First-principles data

Calculations on Ti3TaSi8 in C222 with optB86b-vdW yield a volume of 14.2 Å³ per atom.